Simulation summary

1. MgZnSe2 (R3m, no. 160): DFT (PBEsol) elastic Debye temperature 250.4 K
2. rutile germanium(IV) oxide (P42/mnm, no. 136), external pressure of 4 GPa: DFT (PBEsol) elastic Debye temperature 738.9 K; vs expt.: GeO2 (tetragonal, P42/mnm) at ambient pressure: Debye temperature 870 K
3. TiAl2 (Cmcm, no. 63): DFT (PBEsol) elastic Debye temperature 563.2 K
4. Ru2RhAg (P3m1, no. 156): r2SCAN meta-GGA elastic Debye temperature 390.4 K
5. Ca2SO (P4/mmm): DFT (PBEsol) elastic Debye temperature 534.8 K
6. Ca2AsI (R-3m, no. 166): PET-OMAD-S (machine-learned potential) elastic Debye temperature 236.8 K
7. GaAlN2 (R3m, no. 160): DFT (PBEsol) elastic Debye temperature 722.7 K
8. zinc-blende GaAs (F-43m), +4.5% biaxial strain in the (001) plane: DFT (PBEsol) elastic Debye temperature 319.0 K; vs expt.: unstrained GaAs (F-43m): Debye temperature 344 K (0 K)
9. zinc-blende cadmium monosulfide (F-43m, no. 216): PET-OMAD-S (machine-learned potential) elastic Debye temperature 212.7 K; vs expt.: CdS (P63mc): Debye temperature 219 K
10. InBP2 (P-4m2, no. 115): DFT (PBEsol) elastic Debye temperature 436.7 K
11. AlNbCO (P3m1, no. 156): DFT (PBEsol) elastic Debye temperature 508.9 K
12. hexagonal disilver oxide (P-3m1, no. 164): DFT (PBEsol) elastic Debye temperature 246.8 K; vs expt.: Ag2O (Pn-3m): Debye temperature 90 K
13. K4BrF3 (Pm-3m): PET-OMAD-S (machine-learned potential) elastic Debye temperature 258.9 K
14. RhAgCu2 (P4/mmm, no. 123): DFT (PBEsol) elastic Debye temperature 286.5 K
15. L10 PtZn: DFT (PBE) elastic Debye temperature 283.5 K
16. HfMoN (P3m1, no. 156): r2SCAN meta-GGA elastic Debye temperature 457.1 K
17. Si2GeSn (P-4m2, no. 115), -2% isotropic strain within the (001) plane: DFT (PBEsol) elastic Debye temperature 375.1 K
18. HgZnS2 (P63mc, no. 186): DFT (PBEsol) elastic Debye temperature 228.1 K
19. TaNbSi (P3m1, no. 156): r2SCAN meta-GGA elastic Debye temperature 268.6 K
20. rock-salt columbium carbide: r2SCAN meta-GGA elastic Debye temperature 769.0 K; vs expt.: Debye temperature 761 K (calorimetric, per gram-atom of alloy, low-temperature heat capacity)
21. AlB2-type yttrium diboride, external pressure of 12 GPa: DFT (PBEsol) elastic Debye temperature 848.1 K
22. RuW2MoC4 (Pmm2): DFT (PBEsol) elastic Debye temperature 683.4 K
23. Al3PAsSb (Imm2, no. 44): PET-OMAD-S (machine-learned potential) elastic Debye temperature 348.9 K
24. AlGaF6 (R-3, no. 148): DFT (PBEsol) elastic Debye temperature 533.9 K